We ran rev-vdW-DF2 on WMoSe2Te2 (P3m1) (+1.5% uniaxial strain along [11-20], other dimensions held) (remark: doubtful) and found that its electron effective mass is 0.57 electron masses. We ran PBEsol on zinc-blende InP (F-43m) and found that its electron effective mass is 0.04 electron masses. Experiment gives InP (F-43m) an electron mass of 0.077 m_e (conductivity). We ran LDA on LiLaSb2O7 (I-4m2) ((001)-plane biaxial strain: -1.5%) and found that its electron effective mass is 0.25 electron masses. When Cd2Zn2Se3Te (Pmm2) is calculated with revPBE, the electron effective mass is 0.07 electron masses. We ran rev-vdW-DF2 on Bi3SbTe6 (Pm) (-1.2% uniaxial strain along [100]) (remark: doubtful: the gap is so narrow that the bands may be inverted) and found that its electron effective mass is 0.08 electron masses. We ran GLLB-SC on BeCd2HgTe4 (Pmm2) and found that its electron effective mass is 0.10 electron masses. When GaAl2P3 (I-4m2) ((100)-plane biaxial strain: -2%) is calculated with PBEsol, the electron effective mass is 0.33 electron masses. When h-BN (P6_3/mmc) ([11-20] axis strained by +1.6%, remaining dimensions unchanged) is calculated with LDA, the electron effective mass is 0.44 electron masses. We ran PBE on Al3PAsSb (P3m1) (under 8 GPa pressure) (remark: doubtful: the gap is so narrow that the bands may be inverted) and found that its electron effective mass is 0.32 electron masses. When Sr2ScNbO6 (I4/m) is calculated with revTPSS (remark: doubtful), the electron effective mass is 0.81 electron masses. We ran r2SCAN on calcite-type GaBO3 (under biaxial strain of +3% in the (10-10) plane, other dimensions fixed) and found that its electron effective mass is 0.51 electron masses. When a 2D slab of Sn2Ge2Se5S3 (ε_biax = +2.4% in plane) is calculated with GLLB-SC, the electron effective mass is 0.39 electron masses. When Li3AlN2 (I41/amd) is calculated with PBEsol, the electron effective mass is 0.15 electron masses. We ran PBE on Hf3ZrO8 (P1) (under biaxial strain of +1.5% in the (001) plane, other dimensions fixed) and found that its electron effective mass is 2.17 electron masses. When Ba2NF (P-3m1) is calculated with GLLB-SC, the electron effective mass is 0.70 electron masses. We ran PBE on Pb6SSe5 (P2/m) (remark: doubtful) and found that its electron effective mass is 0.14 electron masses. When Y2TaNbO8 (P2) (ε_[010] = +3%, uniaxial) is calculated with PBE, the electron effective mass is 3.28 electron masses. We ran PBEsol on KLaHf2O6 (P4/mmm) and found that its electron effective mass is 0.56 electron masses. When GaI3O9 (P6_3) ((0001)-plane biaxial strain: +2.4%) is calculated with PBE, the electron effective mass is 0.96 electron masses. When Ca3SnSe4 (Pmmm) is calculated with LDA (remark: doubtful), the electron effective mass is 0.40 electron masses. When GeSb2S2Te2 (R3m) (under biaxial strain of +3% in the (0001) plane, other dimensions fixed) is calculated with rVV10, the electron effective mass is 0.33 electron masses. We ran PBEsol on ScGa3Al2P6 (P3m1) and found that its electron effective mass is 0.70 electron masses. We ran PBE on YLaAl2O6 (P-3m1) and found that its electron effective mass is 0.40 electron masses. We ran PBE on GaAlSb2 (Cm) (-1.6% uniaxial strain along [001]) and found that its electron effective mass is 0.10 electron masses. We ran r2SCAN on CdZn3SeTe3 (P3m1) (under 3 GPa pressure) and found that its electron effective mass is 0.14 electron masses. When Cs2ZnSeSO6 (R-3m) (R-3m order with 100% unlike pairs) is calculated with PBEsol, the electron effective mass is 0.59 electron masses. When berlinite (AlPO4) is calculated with PBEsol, the electron effective mass is 0.51 electron masses. We ran r2SCAN on TaNb2BiO10 (Amm2) (in the unit cell of TaNb2VO10) and found that its electron effective mass is 1.04 electron masses. We ran optB88-vdW on SiGe (Cm) (shear strain of +3% between the [010] and [001] directions) and found that its electron effective mass is 0.28 electron masses. We ran LDA on WSTe (R3m) (under 1 GPa pressure) and found that its electron effective mass is 0.41 electron masses. We ran r2SCAN+rVV10 on a 2D slab of GeSe and found that its electron effective mass is 0.18 electron masses. When 3R-MoS2 (ε_[11-20] = +0.8%, uniaxial) is calculated with r2SCAN+rVV10 (remark: doubtful), the electron effective mass is 0.65 electron masses. When MoS2 (P63/mmc) is measured, the electron mass is 0.85 m_e (approximate, electron-doped surface layer, density of order 1e13 cm-2, ARPES).